Calculated properties

Calculations on the reaction Mo(PhEt)(PhEt·H)* + H2 → Mo(PhEt·H)(H2)* + PhEt (with the co-reactant's H-H bond parted) on methylated amorphous SiO2 (a model of SiOCH), with 2.8 Si-CH3 and 1.4 OH per nm², carrying the product of O-H* + Mo(PhEt)2 → O-Mo(PhEt)(PhEt·H)* (in-plane cell area 1.45 nm²) with ωB97M-V//r2SCAN+rVV10 (remark: not checked against measurements; one patch of a glass that a learned potential made; the precursor's own reaction is doubtful; the slab may have a lower form) yield an E(adsorbed products) − E(separated reactants) of 0.08 eV, an energy of the separated products relative to the separated reactants of 0.73 eV and a desorption energy E_des of the gas-phase product of 0.65 eV.

With transition-state theory on optB88-vdW//r2SCAN+rVV10, we obtain for the reaction O-[C3H9Si]* + WOCl4 → O-WOCl3* + [C3H9Si]Cl at a full inhibitor layer of (dimethylamino)trimethylsilane (bound by SiMe3(NMe2) + H* → SiC3H9* + C2H7N; 2.7 per nm²), less one molecule per cell, on amorphous Al2O3 with 7.2 OH per nm² (1.11 nm² cell, gas at 10 Pa) (remark: not checked against measurements; one patch of a glass that a learned potential made; the slab has a lower form; with estimated vibrations) a log10 of the rate constant from the adsorbed state in s⁻¹ at 400 °C of 2.9.

With optB88-vdW//r2SCAN+rVV10, we obtain for H2O adsorbed on a full inhibitor layer of HCOOH (bound by HCOOH → CHO2* + ½ H2; 7.4 per nm²) on pristine W(110) (in-plane cell area 1.48 nm²) (remark: r2SCAN+rVV10 missed its lab check on layers' densities and losses) a non-dissociative adsorption energy (negative if bound) of -0.59 eV.

With transition-state theory on r2SCAN+rVV10, we obtain for the reaction [C3H4F3S]* + Hf(NMe2)4 → NMe2* + [C3H4F3S]Hf(NMe2)3 (Hf(NMe2)4 = tetrakis(dimethylamido)hafnium) at a full inhibitor layer of CF3C2H4SH (bound by CF3C2H4SH → C3H4SF3* + ½ H2; 5.7 per nm²) on pristine Ru(0001) (1.57 nm² periodic slab, gas held at 10 Pa) (remark: not checked against measurements; a surface atom is drawn up, over an unknown barrier; an inhibitor lifts off the surface, over an unknown barrier; from a constrained structure, not a true saddle; the final products' energy is unknown; with estimated vibrations) a log10(net TOF / s⁻¹) at 150 °C, without competing reactions of -95.8, a log10(net TOF / s⁻¹) at 250 °C, without competing reactions of -78.8 and a log10(net TOF / s⁻¹) at 350 °C, without competing reactions of -67.2.

Calculations on the reaction Ru(C6H6)(chd) → C12H13Ru* + H* (by C-H scission; Ru(C6H6)(chd) = (benzene)(1,3-cyclohexadiene)ruthenium) on TiN(111) capped by 1 ML O in the next-layer N positions, with one in three O bearing H (0.93 nm² periodic slab, gas held at 10 Pa) with transition-state theory on rev-vdW-DF2//r2SCAN+rVV10 (remark: this method missed its lab check on sticking probabilities; a higher saddle may lie on the way; a structure isn't fully relaxed; other bonds change too; the product can fall back, so it assumes a further step that takes 1 s; with estimated vibrations) yield a log10(net TOF / s⁻¹) at 150 °C, without competing reactions of -28.6, a log10(net TOF / s⁻¹) at 250 °C, without competing reactions of -25.9, a log10(net TOF / s⁻¹) at 350 °C, without competing reactions of -24.1 and a log10(net TOF / s⁻¹) at 450 °C, without competing reactions of -22.8.

Calculations on the reaction O-H* + ZrCp(NMe2)3 → O-Zr(C5H5)(NMe2)2* + HNMe2 (ZrCp(NMe2)3 = (cyclopentadienyl)tris(dimethylamido)zirconium) at a full inhibitor layer of aniline (bound by aniline + OH* → C6H6N* + H2O; 4.2 per nm²) on amorphous HfO2 surface bearing 6.7 OH groups per nm² (1.19 nm² periodic slab, gas held at 10 Pa) with transition-state theory on ωB97M-V//r2SCAN+rVV10 (remark: not checked against measurements; a surface atom is drawn up, over an unknown barrier; from a constrained structure, not a true saddle; one patch of a glass that a learned potential made; with estimated vibrations) yield a log10(net TOF / s⁻¹) at 150 °C, without competing reactions of -21.1, a log10(net TOF / s⁻¹) at 250 °C, without competing reactions of -18.1 and a log10(net TOF / s⁻¹) at 350 °C, without competing reactions of -16.0.

With ωB97M-V//r2SCAN+rVV10, we obtain for H2 adsorbed on β-Si3N4(0001) with 6.0 OH and 6.0 NH per nm², carrying the product of O-H* + Mo(MeCp)(CO)2(NO) → O-Mo(CO)2(NO)* + MeCpH (in-plane cell area 1.50 nm²) (remark: not checked against measurements; the precursor's own reaction is doubtful; the slab has a lower form) a non-dissociative adsorption energy (negative if bound) of -0.33 eV.

Calculations on tetrakis(dimethylamido)hafnium adsorbed on bare (010) surface plane of NiSi (Pnma indexing, shortest cell edge along b) (in-plane cell area 1.13 nm²) with optB88-vdW//r2SCAN+rVV10 (remark: not checked against measurements; crowded by its periodic images; the slab has a lower form) yield a non-dissociative adsorption energy (negative if bound) of -3.14 eV.

Calculations on the reaction [C8H17S]* + MoO2Cl2 → Cl* + [C8H17S]MoO2Cl* at a full inhibitor layer of 1-octanethiol (bound by OctSH → C8H17S* + ½ H2; 5.9 per nm²) on pristine Mo(110) (1.54 nm² periodic slab, gas held at 10 Pa) with transition-state theory on r2SCAN+rVV10 (remark: not checked against measurements; from a constrained structure, not a true saddle; the top may be a constrained point on the way into the layer; with estimated vibrations) yield a log10 A (s⁻¹), reaction from the adsorbed state, 400 °C of 12.2.

Calculations on the reaction MoOCl(μ-O)* + H2 → MoHCl(OH)(μ-O)* on Si(100)-(2×1), with one H on each dimer atom, carrying the product of Si-H* + MoO2Cl2 → Si-MoO2Cl* + HCl (with one of its O inserted into a bond of the surface) (1.18 nm² cell) with optB88-vdW//r2SCAN+rVV10 (remark: not checked against measurements; a barrierless path may exist; a spin crossing wasn't calculated; a structure isn't fully relaxed; its electronic state is in doubt; the path was followed in a higher electronic state; the precursor's own reaction is doubtful) yield an apparent barrier (transition state vs. separated reactants) of 1.07 eV.

Calculations on the reaction MoCl5 → MoCl4* + Cl* at a full inhibitor layer of acetylacetone (enol) (bound by Hacac + OH* → C5H7O2* + H2O; 2.5 per nm²) on disordered RuO2 layer on Ru(0001), with 3.8 OH per nm² (a model of ruthenium's native oxide) (1.57 nm² cell, gas at 10 Pa) with transition-state theory on optB88-vdW//r2SCAN+rVV10 (remark: not checked against measurements; its electronic state is in doubt; one patch of a glass that a learned potential made; the product can fall back, so it assumes a further step that takes 1 s; with estimated vibrations) yield a log10(net TOF / s⁻¹) at 250 °C, without competing reactions of 3.7, a log10(net TOF / s⁻¹) at 400 °C, without competing reactions of 1.6 and a log10(net TOF / s⁻¹) at 550 °C, without competing reactions of -1.3.

With transition-state theory on r2SCAN+rVV10, we obtain for bis(acetylacetonato)dicarbonylruthenium adsorbed on hydroxylated monoclinic ZrO2(-111), with 4.5 bridging OH per nm² (1.33 nm² cell) (remark: not checked against measurements; crowded by its periodic images; includes a rearrangement of the surface; the adsorbed molecule has a nearly broken bond) an Ea(molecular desorption, 250 °C) in the Arrhenius rate law of 2.03 eV, a log10(ν_des / s⁻¹) for desorption of the intact molecule at 250 °C of 21.4, a log10(k_des/s⁻¹) for molecular desorption at 150 °C of -2.7, a log10(k_des/s⁻¹) for molecular desorption at 250 °C of 1.9, a log10(k_des/s⁻¹) for molecular desorption at 350 °C of 5.0 and a log10(k_des/s⁻¹) for molecular desorption at 450 °C of 7.3.

Calculations on the reaction Mo(NMe2)3* + H2 → MoH(NMe2)2* + HNMe2 on amorphous MoO3 with 4.1 OH per nm² (a model of molybdenum's native oxide), carrying the product of O-H* + Mo(NMe2)4 → O-Mo(NMe2)3* + HNMe2 (in-plane cell area 1.46 nm²) with rev-vdW-DF2//r2SCAN+rVV10 (remark: not checked against measurements; its electronic state is in doubt; one patch of a glass that a learned potential made; the precursor's own reaction is doubtful) yield an E(adsorbed products) − E(separated reactants) of -0.10 eV.

With transition-state theory on rev-vdW-DF2//r2SCAN+rVV10, we obtain for the reaction [C6H6N]* + Ru(EtCp)(dmpd) → dmpd* + [C6H6N]Ru(EtCp) (Ru(EtCp)(dmpd) = (2,4-dimethylpentadienyl)(ethylcyclopentadienyl)ruthenium) at a full inhibitor layer of aniline (bound by aniline → C6H6N* + ½ H2; 5.4 per nm²) on bare Cu(111) (1.48 nm² cell, gas at 10 Pa) (remark: not checked against measurements; a surface atom is drawn up, over an unknown barrier; from a constrained structure, not a true saddle; with estimated vibrations) a log10 of the rate constant from the adsorbed state in s⁻¹ at 250 °C of -22.0.

Calculations on the reaction HfCl4 → HfCl3* + Cl* at a full inhibitor layer of butanethiol (bound by BuSH + OH* → C4H9S* + H2O; 5.5 per nm²) on hydroxylated (0001) face of hexagonal wurtzite ZnO with OH in bridging positions at 5.6 groups per nm² (in-plane cell area 1.44 nm²) with r2SCAN+rVV10 (remark: not checked against measurements; in the adsorbed product the ligand only bridges to the surface; other bonds change too; the polar slab has an unscreened field) yield an E(adsorbed products) − E(separated reactants) of 1.60 eV.